cubic TiTaNbIr (#216) / hybrid DFT (HSE06) / DOS near E_F (about ±0.4 eV) 0.730 states/eV per atom
cubic PdGeTe (#198), Pd_Te⁰, supercell size: 24 atoms / rev-vdW-DF2 / DOS near E_F (about ±0.4 eV) 0.406 states/eV per atom
orthorhombic Fe3Co2Pd4Ni3 (#25) / N12 / DOS near E_F (about ±0.4 eV) 0.919 states/eV per atom / spin polarisation in the vicinity of the Fermi level -63.55 % / largest atomic spin magnetic moment 2.938 Bohr magnetons
rhombohedral Zr8C4N3O (#166) / AM05 / DOS near E_F (about ±0.4 eV) 0.269 states/eV per atom
CV2 (P-3m1) / revTPSS (remark: doubtful: the average over energy may be far from the value at the Fermi level itself, and can even change the other way) / DOS near E_F (about ±0.4 eV) 0.579 states/eV per atom
rhombohedral V2CoNiSi2 (#166), Si_Ni⁰, supercell size: 24 atoms / DFT-PBEsol / DOS near E_F (about ±0.4 eV) 0.855 states/eV per atom / spin polarisation in the vicinity of the Fermi level 6.76 % / net μ_spin per cell 1.792 Bohr magnetons / largest atomic spin magnetic moment 0.230 Bohr magnetons
tetragonal SrMgRh2Ge2 (#99) / vdW-DF3-opt2 / DOS near E_F (about ±0.4 eV) 0.414 states/eV per atom
NbMoSn2S8 (Pmm2), neutral Nb-on-Sn antisite (site 2 of 2), 24-atom cell / r2SCAN+rVV10 / DOS near E_F (about ±0.4 eV) 0.390 states/eV per atom
Hf2Ag5Au3 (Amm2) / hybrid DFT (HSE06) / DOS near E_F (about ±0.4 eV) 0.418 states/eV per atom / E_mix (ref. HfAu4 and HfAg4, both I4/mmm) 0.932 meV per atom
monoclinic V6W5Mo (#12), Nb_W (site 2 of 3), 1 in every 10 substituted / DFT-PBEsol / DOS near E_F (about ±0.4 eV) 0.950 states/eV per atom
YTi2Al4 (I4/mmm) / r2SCAN+rVV10 / DOS near E_F (about ±0.4 eV) 0.855 states/eV per atom
Zr4GeSi (P4/mcc) / hybrid DFT (HSE06) / DOS near E_F (about ±0.4 eV) 0.362 states/eV per atom
monoclinic HfTaW2Si4C8 (#8) / DFT (r2SCAN) / DOS near E_F (about ±0.4 eV) 0.298 states/eV per atom
In5Te6 (C2/m), neutral C interstitial, 33-atom cell / DFT-PBEsol / DOS near E_F (about ±0.4 eV) 0.276 states/eV per atom
trigonal Nb3W9S16Cl2Te6 (#143), near pair / HISS / DOS near E_F (about ±0.4 eV) 0.218 states/eV per atom
trigonal YScPt (#157), Ti_Y, 1 in every 9 substituted / DFT (r2SCAN) / DOS near E_F (about ±0.4 eV) 0.905 states/eV per atom
tetragonal CoNi2Cu (#123), Co_Cu⁰, supercell size: 32 atoms / SOGGA / DOS near E_F (about ±0.4 eV) 1.042 states/eV per atom / spin polarisation in the vicinity of the Fermi level -61.86 % / net μ_spin per cell 24.11 Bohr magnetons / largest atomic spin magnetic moment 1.764 Bohr magnetons
monoclinic WOBr2I2 (#12), Se_Br, 1 in every 10 substituted / DFT (LDA) / DOS near E_F (about ±0.4 eV) 0.343 states/eV per atom
tetragonal CaAg2Zn2 (#139) / optB86b-vdW / DOS near E_F (about ±0.4 eV) 0.437 states/eV per atom
monoclinic Ni4AgCu4Sn3 (#8), Al_Sn (next to 2 Ag, 6 Cu and 4 Ni), 1 in every 9 substituted / r2SCAN+SOC / DOS near E_F (about ±0.4 eV) 0.476 states/eV per atom
cubic Au4In7Bi (#215), Au_i⁰, supercell size: 24 atoms / r2SCAN+rVV10 / DOS near E_F (about ±0.4 eV) 0.329 states/eV per atom
hexagonal BaSi2 (#191) / N12 / DOS near E_F (about ±0.4 eV) 0.477 states/eV per atom
trigonal Y3Au2Ag3 (#157), H_i⁰, supercell size: 24 atoms / r2SCAN+SOC / DOS near E_F (about ±0.4 eV) 0.549 states/eV per atom
trigonal TiMo3Se2Te6 (#156), Cl_Te (site 1 of 6), 1 in every 18 substituted / HISS (remark: doubtful: a missing or small moment may come from starting with too little spin, or none) / DOS near E_F (about ±0.4 eV) 0.262 states/eV per atom
Cu4Zn3 (R-3), Al substituting for Zn, 16.7% Al / DFT (r2SCAN) / DOS near E_F (about ±0.4 eV) 0.242 states/eV per atom
rhombohedral Sc4RhNi2 (#166) / hybrid DFT (HSE06) / DOS near E_F (about ±0.4 eV) 0.435 states/eV per atom
orthorhombic CoCu (#51) / DFT-PBEsol / DOS near E_F (about ±0.4 eV) 1.011 states/eV per atom / spin polarisation in the vicinity of the Fermi level -65.26 % / largest atomic spin magnetic moment 1.598 Bohr magnetons
tetragonal Ca4Au3Sb (#139), Ni_Au (14-fold site), 1 in every 12 substituted / r2SCAN+rVV10 / DOS near E_F (about ±0.4 eV) 0.473 states/eV per atom / spin polarisation in the vicinity of the Fermi level -9.79 % / largest atomic spin magnetic moment 0.614 Bohr magnetons
HfCu4Al (F-43m) / DFT (r2SCAN) / DOS near E_F (about ±0.4 eV) 0.413 states/eV per atom
tetragonal CaMg4Ag2 (#136), V_Ca⁰, supercell size: 28 atoms / AM05 / DOS near E_F (about ±0.4 eV) 0.401 states/eV per atom
hexagonal LaTiGe3 (#194), V_Ge⁰, supercell size: 30 atoms / optB88-vdW / DOS near E_F (about ±0.4 eV) 0.442 states/eV per atom
tetragonal Ta3W4Mo (#123) / optB86b-vdW / DOS near E_F (about ±0.4 eV) 0.543 states/eV per atom